Simulation summary

Crystal	Case	Theory	Remark	Result
interstitial O near the HfO2/Si(001) interface	0.9 Å into the Si from interface 2, the lower (001) face of Si against HfO2, bonded to 2 Si at charge 0, bonded to 2 Si at charge -2	TASK	one site in one model; one charge is only metastable; the defect moves or rebonds away from this site; the same calculation in HSE06 missed its lab check	E(0/-2) − EV, with EV of Si 1.43 eV
missing Si atom close to the Si4O5N2/Si(001) heterointerface	3.4 Å into the Si from interface 1, at a site bonded to 4 Si	TASK	one site in one model; one charge is only metastable; the defect moves or rebonds away from this site; a nearby site is lower; a lower state of another sort isn't counted; not converged with the cell's size; the same calculation in HSE06 missed its lab check	E(-2/-3) − EV, with EV of Si 1.29 eV
N on Si's site with added H near the interface of SiO2 on Si(001) (model 2)	8.3 Å into the Si from interface 1	TASK	one site in one model; one charge is only metastable; the passivant doesn't stay bonded at the defect; the same calculation in HSE06 missed its lab check	E(+1/0) − EV, with EV of Si -0.85 eV